First-principles data

1. fluorinated β-Ga2O3(010) with 11.6×10¹⁴ F/cm², ligand transfer F* + SiCl4 → Cl* + SiFCl3, which hands Cl to a top Ga atom (originally bonded to 3 F and 2 O), A = 1.37 nm² per surface cell: r2SCAN+rVV10 (remark: the surface is metastable, as it has a lower form) Cl-Ga distance at the transition state (a bond that the reaction forms) 2.26 Å, Si-F distance at the transition state (a bond that the reaction forms) 1.70 Å, Si-Cl distance at the transition state (a bond that the reaction breaks) 2.69 Å, lower bound on the transition state's imaginary frequency 115 cm-1